DFT results

Crystal  Symmetry  Method  Surface energy [J/m2]
(100) PtGeS surface  Pca2_1, orthorhombic  r²SCAN+rVV10  1.53